Calculations on LaCuAuGa2 (I-4m2) with BLYP yield a density of electronic states g(E) within roughly 0.4 eV on either side of the Fermi level of 0.600 states/eV per atom.
Calculations on rhombohedral intermetallic Rh₂PtAl₄ (R-3m) with PBEsol yield a density of electronic states g(E) within roughly 0.4 eV on either side of the Fermi level of 0.280 states/eV per atom, a polycrystalline shear modulus in the Voigt-Reuss-Hill approximation of 86.13 GPa, an isotropic Young's modulus in the Voigt–Reuss–Hill (VRH) scheme of 221.7 GPa, a C11 of 304.7 GPa, a C12 of 116.0 GPa and a C13 of 112.7 GPa.
Calculations on monoclinic intermetallic CrIrCo (P2₁/m) with r²SCAN yield a density of electronic states g(E) within roughly 0.4 eV on either side of the Fermi level of 0.967 states/eV per atom.
Calculations on tetragonal intermetallic MoNi₃Pd₄ (P-4m2) with MS1 yield a density of electronic states g(E) within roughly 0.4 eV on either side of the Fermi level of 1.168 states/eV per atom.
Calculations on rhombohedral intermetallic Hf₂Ti₃Rh (R-3m) with PBEsol yield a density of electronic states g(E) within roughly 0.4 eV on either side of the Fermi level of 1.211 states/eV per atom.
With WC, we obtain for TiNbPt2Si2 (P21/c) (2 + 2 superlattice) (remark: doubtful: the average over energy may be far from the value at the Fermi level itself, and can even change the other way) a density of electronic states g(E) within roughly 0.4 eV on either side of the Fermi level of 0.555 states/eV per atom.
With optB86b-vdW, we obtain for orthorhombic intermetallic HfScNb₂ (Cmm2) a density of electronic states g(E) within roughly 0.4 eV on either side of the Fermi level of 1.526 states/eV per atom.
Calculations on cubic intermetallic V₃Ni (Pm-3n) with r²SCAN yield a density of electronic states g(E) within roughly 0.4 eV on either side of the Fermi level of 1.279 states/eV per atom.
Calculations on tetragonal zirconium tantalum nitride (ZrTa₂N) (P4/nmm) with r²SCAN yield a density of electronic states g(E) within roughly 0.4 eV on either side of the Fermi level of 0.633 states/eV per atom.
With r²SCAN, we obtain for tetragonal scandium zirconium phosphide (ScZr₃P₂) (I4mm) a density of electronic states g(E) within roughly 0.4 eV on either side of the Fermi level of 0.579 states/eV per atom.
With LAK, we obtain for HfZrAl3 (Cc) (2 + 2 superlattice) a density of electronic states g(E) within roughly 0.4 eV on either side of the Fermi level of 0.476 states/eV per atom.
With vdW-DF2, we obtain for orthorhombic vanadium molybdenum boride (VMoB₃) (Amm2) (1 + 1 superlattice) a density of electronic states g(E) within roughly 0.4 eV on either side of the Fermi level of 0.407 states/eV per atom.
With PBEsol, we obtain for cubic niobium antimonide (Nb₃Sb) (Pm-3n) a density of electronic states g(E) within roughly 0.4 eV on either side of the Fermi level of 0.746 states/eV per atom.
With r2SCAN+D4, we obtain for orthorhombic In₄AlBP₂Bi₄ (C222) (1 + 1 superlattice) a density of electronic states g(E) within roughly 0.4 eV on either side of the Fermi level of 0.089 states/eV per atom.
With vdW-DF3-opt2, we obtain for monoclinic intermetallic Nb₂Mo₅W₅ (P2/m) (1 + 1 superlattice) a density of electronic states g(E) within roughly 0.4 eV on either side of the Fermi level of 0.505 states/eV per atom.
Calculations on MoP2 (Cmc21) with r²SCAN yield a density of electronic states g(E) within roughly 0.4 eV on either side of the Fermi level of 0.167 states/eV per atom.